Simulation summary

With detailed balance with unit sticking on r2SCAN+rVV10//rev-vdW-DF2, we obtain for SiH3CH3 adsorbed on the Si-terminated C54 TiSi2(111) surface (remark: the same calculation in rev-vdW-DF2 missed its lab check on binding energies) a log10 of the desorption rate constant in s⁻¹ at 200 °C of 11.3, a log10 of the desorption rate constant in s⁻¹ at 300 °C of 12.0 and a log10 of the desorption rate constant in s⁻¹ at 400 °C of 12.4. With detailed balance with unit sticking on optB88-vdW//rev-vdW-DF2, we obtain for adsorbed C2H2 on Al-terminated Al3Ta(110) (remark: the same calculation in rev-vdW-DF2 missed its lab check on binding energies) a log10 of the desorption rate constant in s⁻¹ at 200 °C of -1.1, a log10 of the desorption rate constant in s⁻¹ at 300 °C of 2.0 and a log10 of the desorption rate constant in s⁻¹ at 400 °C of 4.2. Calculations on adsorbed C2H2 on Si-terminated CoSi2(111) with detailed balance with unit sticking on RPBE//rev-vdW-DF2 (remark: the same calculation in rev-vdW-DF2 missed its lab check on binding energies) yield a log10 of the desorption rate constant in s⁻¹ at 200 °C of -1.5, a log10 of the desorption rate constant in s⁻¹ at 300 °C of 1.8 and a log10 of the desorption rate constant in s⁻¹ at 400 °C of 4.1. Calculations on the MoO2Cl2 adsorbate on Mo(111) with detailed balance with unit sticking on RPBE//rev-vdW-DF2 (remark: the same calculation in rev-vdW-DF2 missed its lab check on binding energies; some starts fell apart, so it may be short-lived) yield a log10 of the desorption rate constant in s⁻¹ at 200 °C of -26.0, a log10 of the desorption rate constant in s⁻¹ at 300 °C of -18.3 and a log10 of the desorption rate constant in s⁻¹ at 400 °C of -12.9.